loss of OH from gas-phase ReO(OH)⁺ to form ReO⁺
functional: ωB97M-V//ωB97X-D3(BJ)
remark: not checked against measurements; a ground state's spin is unsure
energy change on dissociation at 0 K: 5.10 eV

gas-phase dissociation IrCp(NH3)⁺ → Ir(NH3) + Cp⁺
functional: ωB97M-V//ωB97X-D3(BJ)
remark: not checked against measurements
energy change on dissociation at 0 K: 6.18 eV

gas-phase dissociation SiF2(NHMe)⁻ → SiF2 + NHMe⁻
functional: ωB97M-V//ωB97X-D3(BJ)
remark: not checked against measurements
energy change on dissociation at 0 K: 3.54 eV

dissociation of ZrClBr3⁻ into ZrClBr2⁻ and Br in the gas phase
functional: ωB97M-V//ωB97X-D3(BJ)
remark: not checked against measurements; a ground state's spin is unsure
energy change on dissociation at 0 K: 4.45 eV

the gas-phase dissociation CuCl(CNMe)⁺ → CuCl⁺ + CNMe, CNMe: methyl isocyanide
functional: ωB97M-V//ωB97X-D3(BJ)
remark: not checked against measurements; unsure, as CCSD(T) disagrees; the double hybrid and the other functionals disagree
energy change on dissociation at 0 K: 3.19 eV

fragmentation of gaseous NiOF⁺ to NiF⁺ and a neutral O atom
functional: ωB97M-V//ωB97X-D3(BJ)
remark: not checked against measurements; unsure, as CCSD(T) disagrees; the double hybrid and the other functionals disagree; a ground state's spin is unsure
energy change on dissociation at 0 K: 1.43 eV

gas-phase dissociation InMe(dmae)⁻ → InMe + dmae⁻, dmae: 2-dimethylaminoethoxo
functional: ωB97M-V//ωB97X-D3(BJ)
remark: not checked against measurements
energy change on dissociation at 0 K: 1.97 eV

the gas-phase dissociation SiCl4(NHMe2)⁻ → SiCl3(NHMe2)⁻ (as loosely held pieces) + Cl
functional: ωB97M-V//ωB97X-D3(BJ)
remark: not checked against measurements
energy change on dissociation at 0 K: 2.24 eV

gas-phase fragmentation of the WF3⁻ anion to F⁻ and neutral WF2
functional: ωB97M-V//ωB97X-D3(BJ)
remark: not checked against measurements; a ground state's spin is unsure
energy change on dissociation at 0 K: 3.03 eV

B(PH3)⁺(g) → B(g) + PH3⁺(g)
functional: ωB97M-V//ωB97X-D3(BJ)
remark: not checked against measurements
energy change on dissociation at 0 K: 3.53 eV

CF3⁻ + Sb(CF3) fragmentation channel of gas-phase Sb(CF3)2⁻
functional: ωB97M-V//ωB97X-D3(BJ)
remark: not checked against measurements
energy change on dissociation at 0 K: 2.89 eV

gas-phase dissociation GaCl2(OSiH3)⁺ → GaCl2 + SiH3O⁺ (rearranged)
functional: ωB97M-V//ωB97X-D3(BJ)
remark: not checked against measurements
energy change on dissociation at 0 K: 0.14 eV

gas-phase dissociation HfCpBr2⁺ → HfBr2 + Cp⁺
functional: ωB97M-V//ωB97X-D3(BJ)
remark: not checked against measurements; spin-contaminated
energy change on dissociation at 0 K: 6.23 eV

gas-phase dissociation MoO2(OiPr)⁻ → MoO(OiPr)⁻ + O
functional: ωB97M-V//ωB97X-D3(BJ)
remark: not checked against measurements
energy change on dissociation at 0 K: 7.05 eV

gas-phase dissociation GeMe3(NCO)⁺ → GeMe3⁺ + NCO
functional: ωB97M-V//ωB97X-D3(BJ)
remark: not checked against measurements
energy change on dissociation at 0 K: 1.27 eV

the gas-phase dissociation CdCl⁺ → Cd + Cl⁺
functional: ωB97M-V//ωB97X-D3(BJ)
remark: not checked against measurements
energy change on dissociation at 0 K: 6.45 eV